DFT results

Q: What does HSE06 on r2SCAN+rVV10 geometries give for a free-standing (101) film of 8 cation layers cut from polar orthorhombic (Pca21) Hf0.5Zr0.5O2 (polar axis c, Hf and Zr in alternate planes, at -3% biaxial strain, with 1 × (OH⁻ added on the positive face and H⁺ added on the negative face) per 35 Å² cell) (remark: not checked against measurements; the bare film is only metastable; sensitive to the arrangement of H)?
A: The ionization energy shift with respect to the bare film (referenced to the bulk band edge, average of both faces) is -0.44 eV.